Within PBEsol (partly with r2SCAN force constants) + T-matrix and Boltzmann transport, a Ge dopant on a Ga site (GeGa) in 3C-gallium monophosphide (charge state +1, free-carrier scattering neglected) (remark: the same calculation in r2SCAN missed its lab check on dopants that give free carriers; the defect's scattering is probably a little low) is found to have a concentration of defects at which the phonon thermal conductivity at 300 K falls by 10% of 1.2e+20 per cm³.
an isolated pair of neutral Ar and Pb atoms (lowest electronic state found, relative to the separate atoms) was studied in scalar-relativistic Hartree-Fock (remark: not checked against measurements), where its pair interaction energy at an interatomic distance of 0.7 Å equals 718.2 eV, its pair interaction energy at an interatomic distance of 0.8 Å equals 439.7 eV and its pair interaction energy at an interatomic distance of 0.9 Å equals 280.5 eV.
Within ωB97M-V//ωB97X-D3(BJ), the gas-phase dissociative ionization e⁻ + SnMe(OH)3 → SnMe(OH)2⁺ + OH + 2 e⁻ (remark: not checked against measurements) is found to have a thermochemical threshold at 0 K of 11.13 eV.
Within DD-PBE0 on HSE06 geometries, a N monovacancy (VN) in alpha-gallium mononitride (charge +2, spin 1/2, about C3v symmetry, nucleus: N with 4 Ga at 1.90 to 1.97 Å, 1.9 Å from the atom with the most spin, mean of 3 alike) (remark: this charge is never the stable one) is found to have a ¹⁴N Fermi contact hyperfine constant of 4.47 MHz, a ¹⁴N dipolar HFCC A_dip (A∥ = A_iso + 2A_dip) of 1.44 MHz, an e²Qq/h (¹⁴N) of 0.67 MHz and a site spin magnetisation (Voronoi-cell integration) of 0.027 electrons.
W-site Nb in free-standing WSi₂N₄ single layer was studied in DFT-HSE06 (remark: such sites, shapes and spins missed their lab check), where its M_tot (spin only, q = 0) equals 1 μB, its distance from Nb to the nearest N atom, charge state q = 0 equals 2.11 Å, its Bader charge of the Nb atom in charge state 0 equals 2.03 e, its M_tot (spin only, q = -1) equals 0.0 μB, its distance from Nb to the nearest N atom, charge state q = -1 equals 2.12 Å and its Bader charge of the Nb atom in charge state -1 equals 2.01 e.
gaseous CF3CF=CHF (name: (Z)-1,2,3,3,3-pentafluoropropene) was studied in ωB97M-V without VV10//ωB97X-D3(BJ), where its μ_tot equals 1.60 D and its orientationally averaged static electronic polarizability equals 6.34 Å^3.
Within harmonic transition-state theory on r2SCAN+rVV10//rev-vdW-DF2, the reaction CH2C* → CH2* + C* on Ni/Si-terminated NiSi(010) (axes b < a < c) (remark: the same calculation in rev-vdW-DF2 missed its lab check on barriers) is found to have a log10(k_1/s⁻¹), forward step, T = 200 °C of -6.8, a log10(k_1/s⁻¹), forward step, T = 300 °C of -3.3, a log10(k_1/s⁻¹), forward step, T = 400 °C of -0.8 and a log10 of the reverse rate constant in s⁻¹ at 300 °C, per site at unit coverages of -2.5.
Within PBE0-D3(BJ)//ωB97X-D3(BJ), cleavage of the SiFI₂–H bond in gas-phase SiHFI₂ (remark: not checked against measurements) is found to have a BDE(0 K) of 3.51 eV.
Within rev-vdW-DF2, CpH adsorbed on Si-terminated Mo3Si(110) is found to have a ΔZPE_ads of 0.01 eV, a net Bader charge of the adsorbate of -1.38 e, a ΔΦ upon adsorption (1 adsorbate per 1.35 nm²) of -0.45 eV and a highest harmonic wavenumber of the adsorbate of 3004 cm⁻¹.
Within one-shot HSE06 on r2SCAN+rVV10 orbitals and geometries, a slab model of the monoclinic ZrO₂ (011) surface (P21/c, free-standing, 8 cation layers) (1 HCl adsorbed on each surface per 38 Å² cell) (remark: not checked against measurements; sensitive to the arrangement of H) is found to have an ionisation energy minus that of the adsorbate-free film (taken from the bulk valence band edge, mean of both sides) of 1.71 eV.
gaseous La(vinyl)Cl2⁺ (doublet, rearranged, cation of: dichloro(vinyl)lanthanum) was studied in ωB97X-D3(BJ), where its Hirshfeld charge q(La) equals 1.13 e, its Hirshfeld charge on each Cl atom equals -0.23 e, its Hirshfeld atomic spin population of lanthanum equals 0.08 and its per-atom Cl Hirshfeld spin population equals 0.01.
Within DD-PBE0 on HSE06 geometries, Ga on Si's site in α-quartz SiO2 in P3221 (charge 0, spin 1/2, about C1 symmetry, nucleus: Si with 4 O at 1.60 to 1.63 Å, 3.53 Å from the atom with the most spin) (remark: HSE06, which gave the structure, may spread the hole too far) is found to have a site spin magnetisation (Voronoi-cell integration) of 0.000 electrons.
Interstitial H next to interstitial H in ZrSiO4 in I41/amd (in its lowest form at each charge) was studied in DFT-r2SCAN (remark: the pair may not be bound; not checked against measurements), where its min eig(P_ij), elastic dipole tensor, q = -2, E_F − E_VBM = 0 (positive for expansion) equals 4.5 eV, its elastic dipole tensor, middle principal component, q = -2, E_F at VBM, positive if the defect expands the lattice equals 10.8 eV and its largest principal value of the elastic dipole tensor in charge state -2 with the Fermi level at the VBM (positive for lattice expansion) equals 14.4 eV.
TS1 for aqueous H₂SO₄-assisted Si–O hydrolysis of the SiO₂ model cluster Si(OH)₃-OSiH₃ (3 further explicit waters, etchant at 1 mol/L, its parts already together, associative path; at this point: Si-O forms and H transfer) was studied in B3LYP-D4/C-PCM, where its Si(central)–O(leaving) bond length equals 1.806 Å, its abs(ν_imag) equals 524 cm⁻¹, its incipient Si–O bond length equals 1.961 Å and its forming bond–leaving group bond angle equals 177 deg.
Within harmonic transition-state theory on RPBE//rev-vdW-DF2, the elementary step CHC(ads) → CH(ads) + C(ads) on tetragonal WSi₂(112) with Si termination (remark: a much lower path may exist) is found to have a log10(k_1/s⁻¹), forward step, T = 200 °C of -8.5, a log10(k_1/s⁻¹), forward step, T = 300 °C of -4.6 and a log10(k_1/s⁻¹), forward step, T = 400 °C of -1.9.
Within rev-vdW-DF2, ring cleavage of surface-bound cyclo[C(C)CCCCHCH] to give the open-chain species CC(C)CHCHCC* on Ru(101̄5) (remark: not checked against measurements) is found to have a reaction energy with each species adsorbed separately of -0.89 eV.
single-layer SnTe with the SnS-type structure (at +2% strain along the armchair axis with the other axis held, in a form with the polar displacement turned along the zigzag axis, on the polar form's lattice) was studied in DFT-r2SCAN (remark: not checked against measurements), where its E − E_polar equals 61.59 meV per 4-atom cell.
Within r2SCAN+rVV10, the reaction Ru(tmm)(CO)3 → Ru(tmm)(CO)2* + CO* (Ru(tmm)(CO)3 = tricarbonyl(trimethylenemethane)ruthenium) at a full inhibitor layer of butylphosphonic acid (bound by BuPO3H2 → PC4H10O3* + ½ H2; 5.9 per nm²), less one molecule per cell, on clean (110) facet of Mo (lateral cell area: 1.54 nm²) (remark: not checked against measurements; a structure isn't fully relaxed; from a constrained structure, not a true saddle; the inhibitors move aside, over an unknown barrier; the reference layer relaxed to a lower form) is found to have a saddle-point energy relative to the isolated reactants of 6.60 eV, an energy barrier with respect to the adsorbed state of 7.00 eV and a shift of the transition-state energy by the inhibitor, inhibited less uninhibited surface, each at its best site of 11.95 eV.
Within BEEF-vdW on rescaled rev-vdW-DF2 geometries, a layer of atomic N on the Al-terminated θ-CuAl2(001) surface (N at a coverage of 9.6 × 10¹⁸ atoms m⁻²) (remark: the same calculation in rev-vdW-DF2 missed its lab check on pure metals; the layer reconstructs the surface, and other reconstructions may be lower; metastable, as a structure with another adatom moved lies lower) is found to have a mean adsorption energy per N atom (N taken from gaseous NH3 minus 3/2 H2, negative if exothermic) of -0.56 eV.
Within ωB97M(2)//ωB97M-V, the gas-phase reaction Fe(acac)2 + H2O → Fe(OH)(acac) + Hacac (acac: acetylacetonato) (remark: not checked against measurements; the saddle lies below the separated products; the barrier from the reactants' complex may be much higher) is found to have a ΔH‡ (298 K), one step, relative to separated reactants of 25.7 kJ mol⁻¹.
Within DD-RSH-CAM, Ta on Nb's site in ferroelectric LiNbO3 in R3c (remark: spin-orbit coupling matters here, and is left out; less sure for a partly filled d or f shell; the carriers may be the host's own; a charge may not be stable) is found to have a (4+/0) level relative to the valence band maximum of 1.91 eV and a (4+/0) level's depth below the conduction band minimum of 4.38 eV.
The reaction Mo(NtBu)2(NMe2)2 → Mo(NtBu)(NMe2)2* + NtBu* (Mo(NtBu)2(NMe2)2 = bis(tert-butylimido)bis(dimethylamido)molybdenum) at a full inhibitor layer of acetylacetone (enol) (bound by Hacac → C5H7O2* + ½ H2; 2.7 per nm²) on clean (110) facet of W (1.48 nm² supercell, gas pressure 10 Pa) was studied in transition-state theory on optB88-vdW//r2SCAN+rVV10 (remark: not checked against measurements; from a constrained structure, not a true saddle; the final products' energy is unknown; with estimated vibrations), where its log10(net TOF / s⁻¹) at 150 °C, without competing reactions equals -95.7, its log10(net TOF / s⁻¹) at 250 °C, without competing reactions equals -78.7 and its log10(net TOF / s⁻¹) at 350 °C, without competing reactions equals -67.1.
The reaction [I]* + HfCp(NMe2)3 → NMe2* + [I]Hf(C5H5)(NMe2)2 (HfCp(NMe2)3 = (cyclopentadienyl)tris(dimethylamido)hafnium) at a full inhibitor layer of iodoethane (bound by EtI → C2H5* + I*; 2.7 per nm²) on clean (111) facet of Cu (lateral cell area: 1.48 nm²) was studied in rev-vdW-DF2//r2SCAN+rVV10 (remark: not checked against measurements), where its energy of the separated products relative to the separated reactants equals 1.06 eV.
An O atom (bonded to 3 Ga; 3.06 Å from the defect) at an O vacancy (charge 0; the missing O was bonded to 1 In, 1 Ga and 2 Zn; nearest metals In at 1.9 Å, Zn at 2.0 Å, Zn at 2.2 Å, Ga at 2.3 Å and Zn at 3.6 Å) in reduced-density amorphous InGaZnO₄ (ρ = 5.53 g cm⁻³) was studied in DFT-r2SCAN (remark: such values missed their lab check; a learned potential made the glass), where its ¹⁷O NMR quadrupolar coupling parameter C_Q equals 5.36 MHz and its asymmetry parameter η of the electric field gradient tensor equals 0.08.
gaseous WOCl4(NCMe) (name: (acetonitrile)tetrachlorooxotungsten) was studied in ωB97M-V without VV10//ωB97X-D3(BJ), where its μ_tot equals 7.80 D.
the gas-phase oxidative addition MoCp2 + SiH4 → MoH(SiH3)Cp2 was studied in transition-state theory with Eckart tunneling on r2SCAN-D4//ωB97X-D3(BJ) (remark: the same calculation in ωB97M-V missed its lab check on rates; spin-contaminated; needs a change of spin, so may be far slower; may be far slower at low pressure), where its base-10 logarithm of the bimolecular rate constant in cm³ molecule⁻¹ s⁻¹ for the singlet path at 100 °C in the high-pressure limit equals -18.0, its base-10 logarithm of the bimolecular rate constant in cm³ molecule⁻¹ s⁻¹ for the singlet path at 200 °C in the high-pressure limit equals -16.9, its base-10 logarithm of the bimolecular rate constant in cm³ molecule⁻¹ s⁻¹ for the singlet path at 300 °C in the high-pressure limit equals -16.2 and its base-10 logarithm of the bimolecular rate constant in cm³ molecule⁻¹ s⁻¹ for the singlet path at 400 °C in the high-pressure limit equals -15.7.
Within rev-vdW-DF2//r2SCAN+rVV10, hydroxylated anatase TiO₂(001) with 4.7 terminal OH/nm² after adsorption of 3.1 HCl/nm² (lateral cell area of 1.28 nm²) is found to have a shift of the vacuum level from the unmodified surface, relative to the potential deep in the slab of 0.16 eV.
Within ωB97M-V/SMD//B3LYP-D4, the first transition state in the aqueous cleavage of the Si-H bond of Si(SiH3)(PH2)(OH)-H (a cluster model of silicon with phosphorus) by HF2⁻ (3 further explicit waters, etchant at 1 mol/L, associative path; at this point: Si-F forms) is found to have a Si-H Wiberg bond order (bond to the leaving group) of 0.85, a partial charge on the central Si from IAO population analysis of 0.86 e, an IAO partial charge of the leaving hydrogen atom of -0.22 e and a Wiberg index for the partially formed Si-F bond of 0.15.
the (101̄0) 180° domain wall in wurtzite CdS (IDB*, zigzag orientation, biaxial strain ε = +3% in the plane normal to [0001]) was studied in DFT-r2SCAN (remark: not checked against measurements), where its DW energy equals 79.3 mJ/m², its barrier to domain-wall propagation by one step, whole wall moving together equals 121.4 mJ/m² and its ΔP across the domain wall equals 93.6 μC cm⁻².
the gas-phase reaction Ni(CH2CHCH2)2 → Ni + CH2CHCH2CH2CHCH2 was studied in RPBE//PBE0-D3(BJ) (remark: the same calculation in ωB97M-V missed its lab check on main-group barriers; the saddle lies below the separated products; the products need a change of spin), where its ΔH‡(298 K), single step equals 123.0 kJ mol⁻¹.
Li on Sc's site in Al3Sc in Pm-3m was studied in DFT-r2SCAN (remark: not checked against measurements), where its E_sol(Li), μ_Li = E_bulk(Li), μ_Sc = E_bulk(Sc) equals 1.71 eV.
the gas-phase dissociative electron attachment e⁻ + GeMe3(OAc) → GeMe3 + OAc⁻ was studied in ωB97M-V//ωB97X-D3(BJ) (remark: not checked against measurements), where its thermochemical threshold at 0 K equals 1.28 eV.